First-principles data

PET-OMat-S (machine-learned potential) run on trigonal Co4Pd (P-3m1) finished: shear modulus (Hill average) = 84.18 GPa, Young's modulus (Hill average) = 218.2 GPa, elastic constant C11 = 306.6 GPa, elastic constant C12 = 132.6 GPa, elastic constant C13 = 101.1 GPa, elastic constant C33 = 321.4 GPa
LDA run on hexagonal ordered YTe0.5S0.5(11-20) slab (P6_3/mmc), 8.0 Å film finished: work function = 3.41 eV
r2SCAN+D3(BJ) run on trigonal BeZn2Se2Te(11-20) slab (P3m1), 8.0 Å film finished: electron affinity = 3.24 eV
HSE06 run on Ag5SnSe6 (C2/m), (010) surface, 11.6 Å film (remark: doubtful: it includes the strain energy of another functional's geometry) finished: surface energy = 0.37 J/m²
HSE06 run on monoclinic Sr2Pt2Al3(100) slab (C2/m), 14.6 Å film (remark: doubtful: it includes the strain energy of another functional's geometry) finished: surface energy = 1.04 J/m²
PBEsol run on hexagonal Rh3Sn(10-10) slab (P6_3/mmc), 4.8 Å film finished: surface energy = 1.66 J/m²
LDA run on Au3GaSn (P21/m), (100) surface, 10.9 Å film (remark: doubtful: it includes the strain energy of another functional's geometry) finished: surface energy = 0.68 J/m²
LC-ωPBE run on monoclinic TaNbS5 (C2) finished: theoretical band gap = 5.17 eV
MACE-MPA-0 (machine-learned potential) run on monoclinic Ba2Ta2O7(110) slab (C2/m), 6.2 Å film finished: surface energy = 0.50 J/m²
DD-RSH-CAM run on tetragonal Ga2S2Te (I4_1md), Cu_Ga defect, 1 in 16 (remark: doubtful) finished: theoretical widest gap near the Fermi level = 1.867 eV
PBEsol run on B11 TiAg (P4/nmm), Ta substituting for Ti, 1 in 16 finished: density of states within about 0.4 eV of the Fermi level = 0.621 states/eV per atom
HSE06 run on Cs2MgCdP2 (P-4m2) finished: theoretical widest gap near the Fermi level = 1.557 eV, theoretical gap between filled and empty levels = 1.557 eV
r²SCAN run on tetragonal magnesium indium selenide (I-4) finished: lattice constant a = 5.889 Å, lattice constant c = 11.66 Å
PET-OMat-S (machine-learned potential) run on tetragonal Ni4S (P-42_1c) finished: lowest optical phonon at the zone centre (negative if imaginary) = 87.78 cm⁻¹
PBEsol run on In3AlN4 (Amm2), neutral N vacancy (next to 2 Al and 2 In), 32-atom cell, from the pure elements finished: formation energy = 2.44 eV
r²SCAN run on tetragonal RhPd8(110) slab (I4/mmm), 11.6 Å film finished: surface energy = 1.72 J/m²